First-principles data

Within RPBE//r²SCAN+rVV10, the reaction GeH4(g) → GeH3* + H* (dissociative adsorption) at the two atoms of one dimer (bare Si and bare Si) on 2×1-reconstructed Si(001), otherwise H-terminated (A = 2.36 nm² per surface cell) (remark: not checked against measurements) is found to have an adsorption energy of the reactant before it reacts (negative values mean binding) of 0.03 eV and an energy of the product relative to the separated reactants of -1.92 eV.
ZrO2 in the tetragonal P42/nmc structure with Ca replacing 6.25% of the cations, charge-balanced by vacancies on 3.12% of the O sites (lattice-matched to the polar phase's (001) plane under -2% biaxial strain, own minimum-energy orientation, cation disorder from a single Zr30Ca2O62 SQS) was studied in PBEsol (remark: not checked against measurements), where its average high-frequency dielectric constant ε∞ equals 5.44.
Li2AuIn (space group F-43m) (geometry optimized at the r²SCAN level) was studied in LAK + Boltzmann transport with a constant mean free path (remark: the same calculation in r2SCAN missed its lab check), where its 295 K ordinary Hall coeff. (low field, − for electrons, + for holes) equals 0.634 ×10⁻¹⁰ m³/C.
Within LAK on r²SCAN geometries, a Zn atom (bonded to 4 O at 1.91 to 2.02 Å) (the lower in coupling of 2 such) in amorphous phase of In-Ga-Zn-O with 1:3:6 cation stoichiometry (non-defective cell, melt-quench realization 1) (remark: such values missed their lab check; a learned potential made the glass) is found to have a C_Q(⁶⁷Zn) of -20.2 MHz.
Within ωB97M-V//ωB97X-D3(BJ), gaseous SiH(SiH3)2 (name: hydridobis(silyl)silicon) (remark: not checked against measurements) is found to have a vertical ionisation energy (VIE) of 7.88 eV, an EA_v of 1.47 eV, an adiabatic electron affinity of 2.24 eV and a vertical detachment energy (VDE) of the anion of 2.95 eV.
Gd,Ce-codoped polar orthorhombic (Pca2_1) Hf0.5Zr0.5O2 with Gd on 6.25% and Ce on 3.12% of the cation sites and compensating vacancies on 1.56% of the O sites (zero external stress, random alloy modelled by one Zr15Hf14Gd2CeO63 SQS) was studied in HSE06 (remark: not checked against measurements), where its BH equals 205 GPa and its Hill shear modulus, GH equals 100 GPa.
Within optB88-vdW//rev-vdW-DF2, NO adsorbed on Si-terminated C54-TiSi2(111) (remark: the same calculation in rev-vdW-DF2 missed its lab check on binding energies) is found to have an adsorption Gibbs free energy ΔG_ads(T, p) at T = 200 °C and p = 10 Pa, harmonic approximation of -1.41 eV, an adsorption Gibbs free energy ΔG_ads(T, p) at T = 300 °C and p = 10 Pa, harmonic approximation of -1.15 eV and an adsorption Gibbs free energy ΔG_ads(T, p) at T = 400 °C and p = 10 Pa, harmonic approximation of -0.89 eV.
A Si atom (in CH3Cl2Si; bonded to C and 2 Cl, and to Rh of the surface) of reacted SiMeCl3 (split into CH3Cl2Si (on Rh) and Cl (on Rh)) on pristine Rh(111) (adsorbed at a surface density of 1.01 × 10¹⁴ per cm²) was studied in PBEsol ΔSCF on r²SCAN+rVV10 geometries (remark: not checked against measurements; other products may be lower), where its core-level Si 2p3/2 binding-energy shift (relative to Si bonded to C and 3 Cl in gaseous SiMeCl3, after adding the adsorbate-free surface's work function) equals -2.84 eV.
A Ga atom (bonded to 4 O; 2.69 Å from the defect) at interstitial H (charge +1; as a hydroxyl; nearest metals Ga at 2.4 Å, In at 2.5 Å, Ga at 2.7 Å, Ga at 2.8 Å and In at 3.2 Å) in amorphous phase of In-Ga-Zn-O with 2:2:1 cation stoichiometry was studied in HSE06 on r²SCAN geometries (remark: such values missed their lab check; a learned potential made the glass), where its ⁷¹Ga quadrupolar coupling constant C_Q equals 12.3 MHz.
Si_S in free-standing monolayer 1T-HfS2 was studied in HSE06 (remark: depends on the cell's size; one charge is never the lowest in HSE06 (negative U); such values missed their lab check), where its donor level (1+/0) above Ev equals 1.49 eV, its donor level (1+/0) below Ec equals 0.70 eV and its absolute (+1/0) transition level (vacuum level = 0) equals -5.57 eV.
the reactant complex of the gas-phase protolysis Rh(C2H4)2Cp + HCOOH → Rh(C2H4)2(HCOO) + CpH (singlet) was studied in ωB97X-D3(BJ), where its Rh–C separation for the bond that undergoes scission in the reaction equals 2.19 Å, its Mayer bond index of the Rh-C bond that the reaction cleaves equals 1.95, its H–O separation for the bond that undergoes scission in the reaction equals 0.99 Å, its Mayer bond index of the H-O bond that the reaction cleaves equals 0.88, its rhodium–oxygen distance for the bond that the reaction forms equals 3.47 Å and its Rh-O MBO (bond formed on reaction) equals 0.00.
the reaction SiCl2I2* → SiCl2I* + I* on Si-terminated ZrSi2(021) (axes c < a < b) was studied in r²SCAN+rVV10//rev-vdW-DF2 (remark: not checked against measurements), where its reaction energy with each species adsorbed separately equals -2.05 eV.
a Ga dangling bond (backed by three N) with added F near the interface of SiO2 on the polar faces of GaN (0.7 Å deep in GaN, interface 1, Ga-face (0001) GaN/SiO2) was studied in r2SCAN (remark: one site in one model; the site was built around H, so may be tight; a lower structure may be missing; an unsure charge correction; not checked against measurements), where its binding energy (positive if bound) relative to interstitial F 4.9 Å into the GaN (Fermi level at the VBM of GaN) equals 1.96 eV.
Within harmonic transition-state theory on RPBE//rev-vdW-DF2, Si(CH3)3(OC(CH3)(CHC(CH3)(O)))* → acac* + Si(CH3)3* on Mo(110) (acac: acetylacetonate) (remark: it probably has a faster way to split) is found to have a log10 of the forward rate coefficient in s⁻¹ at 200 °C of 3.1, a log10 of the forward rate coefficient in s⁻¹ at 300 °C of 4.6, a log10 of the forward rate coefficient in s⁻¹ at 400 °C of 5.7, a base-10 logarithm of the per-site reverse rate constant in s⁻¹ at 300 °C and unit coverages of -1.3 and a log10 of the probability of reaction per surface impingement from the gas at 300 °C of -10.1.
Within r2SCAN, a Ga atom (neighbours O at 1.80, 1.86 and 1.88 Å; H at 1.61 Å; nearest metal In at 3.02 Å; 1.61 Å from the defect) at an O vacancy holding one H (charge 0; as H on metal; the missing O was bonded to 1 In and 2 Ga; nearest metals Ga at 1.9 Å, In at 2.6 Å, Ga at 2.7 Å, In at 3.0 Å and In at 3.6 Å) in amorphous In-Ga-Zn oxide (In:Ga:Zn = 1:2:1) (remark: not checked against measurements; a learned potential made the glass; this method's Ga and In couplings were 30 to 70% too small in two measured radicals; the isotropic part lacks core polarization; this form is never the stable one in HSE06) is found to have a ⁶⁹Ga Fermi-contact hyperfine constant of 239 MHz, a smallest-magnitude principal component of the ⁶⁹Ga HFC tensor of 229 MHz, a ⁶⁹Ga hyperfine coupling Ayy (intermediate-magnitude principal value) of 230 MHz and a ⁶⁹Ga hyperfine tensor eigenvalue of greatest magnitude of 259 MHz.
Within binary-encounter-Bethe (BEB) theory on Hartree-Fock orbitals with an ωB97M-V threshold, gaseous GeMe3(NCO) (name: (isocyanato)trimethylgermane) (remark: not checked against measurements) is found to have a total electron impact ionisation cross-section at 12 eV of 0.291 Å², a total electron impact ionisation cross-section at 15 eV of 1.26 Å², a total electron impact ionisation cross-section at 20 eV of 4.50 Å², a total electron impact ionisation cross-section at 30 eV of 9.71 Å², a total electron impact ionisation cross-section at 50 eV of 14.3 Å² and a total electron impact ionisation cross-section at 70 eV of 15.4 Å².
Within RPBE + harmonic transition-state theory on rescaled r²SCAN geometries and vibrations, B_i diffusion in OsAl (space group Pm-3m) (p(B2H6) = p(H2) = 1 bar, assuming a dilute solution and no compound formation) (remark: not checked against measurements) is found to have a log₁₀[Φ/(atoms m⁻¹ s⁻¹)] at 100 °C of -6.7.
The carbon interstitial in monoclinic hafnium(IV) oxide (total magnetic moment 0 μB for q = +4 and 1 μB for q = +3, metastable configuration at q = +3) was studied in DD-r²SCAN (remark: one charge is never the lowest (negative U)), where its transition level (4+/3+) above Ev equals 4.99 eV and its transition level (4+/3+) below Ec equals 1.59 eV.
LuPd2Si2 (space group I4/mmm) was studied in r²SCAN+SOC + Boltzmann transport (remark: the same calculation in r2SCAN missed its lab check), where its electrical resistivity due to phonon scattering at 373 K, current along a equals 29.4 μΩ-cm, its ρc(373 K), phonon-limited equals 12.5 μΩ-cm and its orientationally averaged phonon-limited resistivity at 373 K equals 20.2 μΩ-cm.
Within LAK on r²SCAN geometries, an O atom (bonded to 1 Ga and 3 Zn at 1.85 to 2.08 Å) in amorphous In-Ga-Zn oxide (In:Ga:Zn = 3:1:2) (defect-free, quenched sample 3) (remark: such values missed their lab check; a learned potential made the glass) is found to have a C_Q (e²qQ/h) of ¹⁷O of 1.88 MHz.
Within harmonic transition-state theory on rev-vdW-DF2, the reaction H2O* → OH* + H* on Si-terminated Mo5Si3(110) (remark: this method missed its lab check on barriers) is found to have a log10 of the forward rate coefficient in s⁻¹ at 200 °C of 7.5, a log10 of the forward rate coefficient in s⁻¹ at 300 °C of 8.2, a log10 of the forward rate coefficient in s⁻¹ at 400 °C of 8.7, a base-10 logarithm of the per-site reverse rate constant in s⁻¹ at 300 °C and unit coverages of -0.9 and a log10 of the probability of reaction per surface impingement from the gas at 300 °C of -3.5.
boron interstitial embedded in the layer of an unsupported 2H-MoS2 monolayer was studied in HSE06 (remark: the same atoms are lower as another defect; such values missed their lab check), where its donor level (1+/0) above Ev equals 1.18 eV, its donor level (1+/0) below Ec equals 1.04 eV, its absolute (+1/0) transition level (vacuum level = 0) equals -5.20 eV, its acceptor level (0/1-) above Ev equals 1.67 eV, its acceptor level (0/1-) below Ec equals 0.55 eV and its absolute (0/-1) transition level (vacuum level = 0) equals -4.71 eV.
Within r²SCAN+rVV10, a C atom (in CF2; bonded to 2 F, and to O and Si of the surface) of reacted CF2 (inserted into a surface Si-O bond) on dried amorphous SiO2, with strained, exposed Si and 1.4 free OH per nm² (coverage 0.69 per nm²) (remark: one small patch, and a learned potential made the glass; the surface is metastable, as it has a lower form; other products may be lower) is found to have a C-F bond length (min) of 1.36 Å, a length of the longest carbon–fluorine bond of 1.37 Å, a C(adsorbate)-O(surface) bond distance of 1.37 Å, a C(adsorbate)-Si(surface) bond distance of 1.93 Å and a z coordinate relative to the highest non-hydrogen atom of the slab without adsorbate of -0.7 Å.
heavily gallium-doped InAs (F-43m, 1.1×10²¹ dopant atoms/cm³ on 6.25% of the indium sites) (neutral dopants in a periodic supercell, lattice constants fixed at the undoped r2SCAN+rVV10 values, without SOC) was studied in LAK on r²SCAN geometries (remark: not checked against measurements), where its Ω_cell × rms electron–dopant matrix element Mkk′ for k and k′ 1.03 Å⁻¹ apart at 1.19 eV from the band edge equals 33 eV Å³.